According to N12, CaCuZn in Imma has a density of states within about 0.2 eV of the Fermi energy of 0.589 states/eV per atom.